* BN [F4̄3m], Nᵢ center, charge +1, spin 1, about D2d symmetry, nucleus: B with 4 N at 1.53 to 1.58 Å, 2.51 Å from the atom with the most spin, mean of 4 alike: HSE06 (remark: in a test radical the isotropic part was over 25% off the all-electron value) principal ¹¹B hyperfine value (smallest in size) 0.07 MHz, principal ¹¹B hyperfine value (middle in size) -0.17 MHz, principal ¹¹B hyperfine value (largest in size) 2.59 MHz, core-polarization part of the isotropic ¹¹B hyperfine coupling 0.09 MHz